{"compound": "CsPN2", "space_group": "C2/c", "method": "the Bethe-Salpeter equation for an X-ray absorption spectrum (on r²SCAN's bands)", "cross-section at the first peak of the N K edge by the Bethe-Salpeter equation [Mb]": 3.36}
{"compound": "wurtzite-derived Zn2PN3", "method": "the Bethe-Salpeter equation for an X-ray absorption spectrum (on r²SCAN's bands)", "remark": "at one of N's 2 sites", "cross-section at the first peak of the N K edge by the Bethe-Salpeter equation [Mb]": 3.13}
{"compound": "Mg2InSbN4", "space_group": "Pmn2_1, No. 31", "method": "the Bethe-Salpeter equation for an X-ray absorption spectrum (on r²SCAN's bands)", "remark": "at one of N's 3 sites", "cross-section at the first peak of the N K edge by the Bethe-Salpeter equation [Mb]": 2.09}